Computed values

PBEsol predicts that the band of the symmetric N-C stretch of CH3 bonded to N (2 modes per cell) at the reacting site after the step O-Mo(NMe2)3* → O-MoH(NMe2)2* + MeN=CH2 (earlier: Mo(NMe2)4 binds at O-H and loses NMe2 as HNMe2) on α-cristobalite SiO2(101) with 4.9 single silanols per nm² (1.6 nm² cell) (remark: such values missed their lab check in r2SCAN+rVV10; the product may have lower forms) has an intensity-weighted harmonic frequency ΣI_iω_i/ΣI_i of 945 cm^-1.